DFT results

Br/Si(100)-(2×1) (two Br per dimer, one on each atom), recoil ejection of Si from the surface, kick along the outward normal to the Si atom, which has 4 Si-Si bonds to the surface and lies 3.31 Å below the highest atom, 1.18 nm² cell at 0 K, one trajectory after a recoil of 17.93 eV; r²SCAN molecular dynamics; magnetic moment within the Si's atomic spheres (at 44.91 fs) 0.16 μB; magnetic moment within the Si's atomic spheres (at 55.17 fs) 0.19 μB; magnetic moment within the Si's atomic spheres (at 65.16 fs) 0.25 μB; magnetic moment within the Si's atomic spheres (at 75.88 fs) 0.31 μB; magnetic moment within the Si's atomic spheres (at 87.8 fs) 0.36 μB; magnetic moment within the Si's atomic spheres (at 100.85 fs) 0.48 μB